Calculated properties

gas-phase dissociation HfCl4(SMe2)⁻ → HfCl3(SMe2)⁻ + Cl | ωB97M-V//ωB97X-D3(BJ) (remark: not checked against measurements; a ground state's spin is unsure) | 0 K dissociation energy 5.28 eV
polar orthorhombic (Pca21) ZrO2 with Ca on 9.38% of the cation sites and compensating vacancies on 4.69% of the O sites, stress-free, one quasi-random Zr29Ca3O61 cell | LDA (remark: the polar phase is strongly distorted) | average low-frequency dielectric constant at constant strain 26.9 | static dielectric constant along the long a axis at fixed strain 23.4 | κ along b (static, fixed strain) 25.8 | static relative permittivity εr along the polar c-axis at constant strain 31.7
bare Co(0001), ordered monolayer of the amine C4H11N (R-NH2 → RNH2*, R = butyl), 4.76 molecules per nm², 1 per cell | BEEF-vdW on rev-vdW-DF2 geometries (remark: not checked against measurements; uncertain by about 0.2 μB) | change in slab spin moment due to the molecular overlayer (ferromagnetic state) -0.3 μB per molecule
amorphous Ga-Zn mixed oxide with a molar Ga-to-Zn ratio of 1:2, H atom (neighbours Ga at 1.62 Å (which has 4 O), Zn at 1.69 Å (2 O); nearest O at 2.42 and 2.52 Å) at an O vacancy holding two H (charge 0; as two H on metals; the missing O was bonded to 1 Ga and 3 Zn; nearest metals Zn at 1.6 Å, Ga at 1.9 Å, Zn at 1.9 Å, Zn at 3.0 Å and Zn at 3.2 Å) | r²SCAN (remark: such values missed their lab check, which had only other elements; a learned potential made the glass) | NQCC C_Q for ²H 0.100 MHz | quadrupole asymmetry parameter η 0.10